We ran SOGGA on a neutral Cu interstitial in Cd4Zn3S5Te2 (R3m) (42-atom cell, from the pure elements) (remark: doubtful: it includes the strain energy of another functional's geometry) and found that its energy of formation is 1.5 eV. When Hf2Zr2NbN5 (Imm2) is calculated with r2SCAN, the frequency of the lowest Γ-point optical mode (negative values denote imaginary frequencies) is 110.6 cm^-1. When Sc2Pd5PtSi (Cm) is calculated with r2SCAN, the avg. distance from Sc to its 15 NNs is 3.104 Å. We ran r2SCAN+D3(BJ) on Sc_Ta (site 1 of 2) in 4H(b)-TaSe2 (1 in 16) (remark: doubtful: the cells may differ in a second way, such as a distortion that only some of them made, so their differences needn't come from the stated change) and found that its density of states N(E) averaged over approximately EF ± 0.4 eV is 0.473 states/eV per atom. We ran PBEsol on the (10-10) surface of FeNi2 (P-62m) (5.9 Å film) and found that its electron work function is 4.9 eV. We ran mBEEF on I_S in orthorhombic SiS2 (1 in 24) (remark: doubtful: it includes the strain energy of another functional's geometry) and found that its energy of substitution is 2.5 eV. When the (010) surface of Bi2InO4F (C2/m) (5.1 Å film) is calculated with HSE06, the surface energy σ is 1.1 J/m^2. When a neutral Rb vacancy (site 3 of 3) in Rb3KAu2Sb2 (Pm) (32-atom cell) is calculated with r2SCAN, the average outward displacement of the defect's nearest neighbors is -0.059 Å and the maximum host-atom displacement is 0.695 Å.